Simulation summary

the reaction CF3C(O)2CC(CF3)O* → CF3C(O)CC(CF3)O* + O* on Rh(100) | rev-vdW-DF2 | C-O bond length in the transition state (breaking bond) 2.04 angstrom | transition-state imaginary-mode wavenumber with immobile slab atoms, sign dropped 213 cm-1 | q_ads(TS), net Bader charge -1.60 e | zero-point energy contribution to the forward activation barrier -0.03 eV